{"compound": "GaN (P63mc) with F on 2.78% of the N sites (1.2×10²¹ cm⁻³)", "system": "periodic array of neutral dopants, at the undoped r2SCAN lattice, site symmetry m, no spin-orbit coupling", "method": "TASK on r2SCAN geometries", "remark": "not checked against measurements; another form is close in energy, and other methods may prefer it", "calculated mean energy of the impurity band in the gap (above the valence band edge) [eV]": 1.41, "calculated bottom of the impurity band in the gap (above the valence band edge) [eV]": 1.07, "calculated top of the impurity band in the gap (above the valence band edge) [eV]": 1.50, "filling of the impurity band in the gap [%]": 100, "share on F of the impurity band in the gap [%]": 9, "share on F's neighbors of the impurity band in the gap [%]": 40}
{"compound": "hexagonal SiC (4H, P6₃mc) containing 7.6×10²⁰ S atoms/cm³ in place of 1.56% of the C atoms", "system": "neutral dopants in a periodic supercell, hexagonal site with 4 Si neighbours, lattice fixed at the undoped host's r2SCAN values, site symmetry m, without spin-orbit coupling", "method": "TASK on r2SCAN geometries", "remark": "not checked against measurements; another form is close in energy, and other methods may prefer it", "calculated mean energy of the impurity band in the gap (above the valence band edge) [eV]": 2.24, "calculated bottom of the impurity band in the gap (above the valence band edge) [eV]": 1.93, "calculated top of the impurity band in the gap (above the valence band edge) [eV]": 2.37, "filling of the impurity band in the gap [%]": 100, "share on S of the impurity band in the gap [%]": 2, "share on S's neighbors of the impurity band in the gap [%]": 25}